Na3NiO3 [Cmc21] by r²SCAN → largest local moment 1.73 μ_B, magnetisation μ<sub>0M</sub> 0.00 T, ferromagnetic stabilization energy relative to the lowest competing magnetic order -99 meV per magnetic atom
tetragonal potassium ruthenium rhodium antimonide (KRuRhSb<sub>2</sub>) [P4/nmm, No. 129] by r²SCAN → magnetic moment per atom 0.00 Bohr magnetons per atom
monoclinic thallium iron telluride (TlFe<sub>4</sub>Te<sub>5</sub>) [C2/m, No. 12] by r²SCAN → formation energy from the elements -0.14 eV/atom
KZnAs [P-6m2] by AFQMC on cohesion (against r2SCAN) → AFQMC correction to the cohesive energy -0.04 eV/atom
CsMoO2F3 [Imma] by r²SCAN → mass density 4.11 g/cm3, E<sub>coh</sub> 4.80 eV/atom; vs experiment: CsMoO2F3 (phase not stated): density = 4.19 g/cm³ (powder, direct density measurement)
tetragonal cesium aluminum fluoride (Cs<sub>5</sub>Al<sub>2</sub>F<sub>11</sub>) [P4mm, No. 99] by HSE → theoretical E<sub>gap</sub> 6.43 eV
half-Heusler HfRhSb by HSE → theoretical minimum vertical gap between the valence and conduction bands 2.18 eV
Gd3Cu3Sb4 [I-43d] by r²SCAN → volume per atom 22.2 Å³ per atom
tetragonal potassium barium magnesium arsenide (KBaMg3As3) [P4/nmm] by r2SCAN+rVV10 → formation energy from the elements -1.01 eV/atom
monoclinic Br<sub>7</sub>NbSeSi [C2, No. 5] by r2SCAN+rVV10 → volume per atom 30.7 Å³ per atom
monoclinic B<sub>6</sub>N<sub>4</sub>O<sub>4</sub>Sr [C2, No. 5] by r²SCAN → formation energy from the elements -2.08 eV/atom
orthorhombic BP<sub>2</sub>W<sub>3</sub> [Cmcm, No. 63] by GGA-PBE → formation energy from the elements -0.30 eV/atom
orthorhombic Ag<sub>2</sub>BaS<sub>4</sub>Si [I222, No. 23] by r2SCAN+rVV10 → mass density 4.67 g/cm3, formation energy ΔE<sub>cp</sub> relative to the most competing phases -25 meV/atom, E<sub>coh</sub> 4.28 eV/atom
trigonal ClCuN [P-3m1, No. 164] by r2SCAN+D3 → theoretical minimum vertical gap of the isolated monolayer minus its band gap 0.56 eV, isolated-layer ionization energy IE (work function if metallic) 6.51 eV, vacuum level difference across the freestanding monolayer 0.00 eV, theoretical band gap increase from bulk to freestanding monolayer 0.05 eV, net magnetic moment per unit area of a freestanding monolayer 0 μB per nm²
monoclinic silver iron aluminum sulfide (Ag<sub>5</sub>Fe<sub>3</sub>Al<sub>2</sub>S<sub>10</sub>) [Pm, No. 6] by r2SCAN+rVV10 → formation energy from the elements -0.59 eV/atom
Sr2FeAlO6 [P4/mmm] by r²SCAN → mass density 5.43 g/cm3, formation energy ΔE<sub>cp</sub> relative to the most competing phases 9 meV/atom, E<sub>coh</sub> 5.50 eV/atom, electronic DOS g(E<sub>F</sub>) 0.19 per eV per atom
cubic lanthanum gold antimonide (La<sub>3</sub>Au<sub>3</sub>Sb<sub>4</sub>) [I-43d, No. 220] by TASK → theoretical E<sub>g</sub>,dir^TASK − E<sub>g</sub>,fund^TASK 0.07 eV
orthorhombic molybdenum manganese phosphide (MoMnP) [Pnma, No. 62] by r²SCAN → formation energy from the elements -0.50 eV/atom
Li3V2O5 [P-1] by r2SCAN+U → largest local moment 1.43 μ_B, magnetisation μ<sub>0M</sub> 0.00 T, ferromagnetic stabilization energy relative to the lowest competing magnetic order -9 meV per magnetic atom
orthorhombic lanthanum rhodium silicide (La<sub>3</sub>Rh<sub>2</sub>Si<sub>3</sub>) [Cmcm, No. 63], no spin by r²SCAN → mass density 6.55 g/cm3, E<sub>coh</sub> 5.48 eV/atom, electronic DOS g(E<sub>F</sub>) 0.646 per eV per atom
tetragonal nickel tantalum oxide (NiTa<sub>2</sub>O<sub>6</sub>) [P4<sub>2</sub>/mnm, No. 136] by GGA-PBE → bulk modulus B<sub>0</sub> 183 GPa
triclinic F<sub>3</sub>LiOTi [P1, No. 1] by r²SCAN → mass density 2.72 g/cm3, formation energy ΔE<sub>cp</sub> relative to the most competing phases 40 meV/atom, E<sub>coh</sub> 5.38 eV/atom
trigonal lanthanum uranium oxide (La<sub>2</sub>U<sub>2</sub>O<sub>9</sub>) [P-3m1, No. 164] by r2SCAN+U → mass density 7.55 g/cm3, formation energy ΔE<sub>cp</sub> relative to the most competing phases 246 meV/atom
CsBaF3 [R-3] by HSE → theoretical minimum vertical gap between the valence and conduction bands 7.69 eV